First-principles data

Crystal & Space group & Case & Functional & Result & measured \\
\hline
PbSe & Cmcm & nanosheet, 1-layer & HSE06@PBE & theoretical direct band gap 1.705 eV & bulk PbSe (rocksalt, Fm-3m): smallest direct gap = 0.29 eV (300 K) \\
GaScO$_3$ & R3c & - & DFT (PBEsol) & calculated density 5.088 g/cc; mean nearest-neighbour (NN) spacing 1.960 Å; lattice parameter along the a axis 5.173 Å; length of lattice vector c 13.75 Å; avg. distance from Sc to its 6 NNs 2.114 Å; avg. distance from Ga to its 6 NNs 2.022 Å & - \\
WNbS$_4$ & Pm & - & DFT (PBEsol) & electronic DOS in a window of about ±0.4 eV centered on the Fermi energy 0.418 states/eV per atom & - \\
NbTa$_2$CN$_2$ & Amm2 & (010) facet, d$_{slab}$ = 4.6 Å & DFT (PBE) & work function 4.37 eV & - \\